MnNi2 intermetallic, thin (001)-oriented layer, parent-cubic {100} orientation, thickness of about 11 Å, with replacement of the outermost manganese by cobalt
functional: r²SCAN
spin polarisation near the Fermi level: -68.46 %
largest spin moment on one atom: 3.641 μB

monoclinic Co4PdNi3 intermetallic (space group C2/m), (010) surface plane, t_film = 3.8 Å
functional: r²SCAN
remark: doubtful
spin polarisation near the Fermi level: -72.80 %

rhombohedral Co2Cu5 intermetallic (space group R-3m), (11-20) surface plane, t_film = 5.0 Å
functional: GGA-PBEsol
remark: doubtful
spin polarisation near the Fermi level: -41.68 %

melilite-type MgEu2Si2O7, yttrium at the europium position, substitution level 1/8
functional: GGA-PBEsol
spin polarisation near the Fermi level: 89.72 %
net spin moment of the cell: 49.45 μB
largest spin moment on one atom: 6.798 μB

austenite (iron)
functional: GGA-PBEsol
spin polarisation near the Fermi level: -34.00 %

tetragonal MnFe2Co3 intermetallic (space group P4/mmm), (101) surface plane, t_film = 10.7 Å
functional: HSE
remark: doubtful
spin polarisation near the Fermi level: 33.82 %

AgCrTe2 (space group R-3m), (11-20) surface, 7.9 Å film
functional: GGA-PBEsol
spin polarisation near the Fermi level: 66.34 %
largest spin moment on one atom: 3.241 μB

monoclinic manganese nickel sulfide MnNiS4 (space group C2/m), isolated sheet, 1 ML
functional: LDA
remark: doubtful
spin polarisation near the Fermi level: -24.19 %